First-principles data

r2SCAN ΔSCF gives a Zn atom (neighbours O at 1.93, 1.98 and 2.08 Å; H at 1.60 Å; nearest metal Ga at 2.94 Å; 1.6 Å from the defect) at interstitial H (charge -1; as H on metal; nearest metals Zn at 1.6 Å, Zn at 1.7 Å, Ga at 2.7 Å, Zn at 3.1 Å and In at 3.1 Å) in low-density amorphous InGaZnO$_4$ (5.24 g/cm³) (remark: not checked against measurements; a learned potential made the glass; usually not the lowest form at this charge; without the cell's charged background, about 0.2 eV higher per unit of positive charge) a core-electron binding energy shift ΔCEBE of Zn 2p from the Zn mean in the defect-free film of -0.39 eV.